Compound	Symmetry	Functional	Volume [Å³/atom]
BaY2O4	Fd-3m	DFT (LDA)	16.9